Computed values

revPBE gives cadmium zinc oxide (CdZnO2) (P-6m2, No. 187) (remark: doubtful) a DOS within ~0.2 eV of EF of 0.016 states/eV per atom.
PBEsol gives indium aluminum oxide (InAlO3) (P63/mmc, No. 194) (+1% (0001) biaxial strain, out-of-plane dimension fixed) a static dielectric constant of 10.8.
HSE06 gives tungsten molybdenum oxide (WMoO6) (P4mm, No. 99) a calculated band gap of 1.19 eV.
PBE predicts that tin selenide (SnSe2) (Fd-3m, No. 227) has a mass per unit volume of 5.434 g/cm^3, an avg. NN distance rNN of 2.752 Å, an a of 11.06 Å and an avg. NN distance at the Se site (3 neighbors) of 2.752 Å. When SnSe2 (trigonal, P-3m1) is measured, the density is 6.01 g/cm³.